Calculated properties

[MACE-MPA-0 (machine-learned potential)] tetragonal TiLuO₂S (space group P4/mmm): lowest zone-center optical phonon frequency (negative if imaginary) = -206.3 cm⁻¹
[RPBE] orthorhombic Ni₃Lu₂Si₅ (space group Ibam), uniaxial [010] strain of +2%: D(E) averaged from about 0.4 eV below to about 0.4 eV above EF = 0.277 states/eV per atom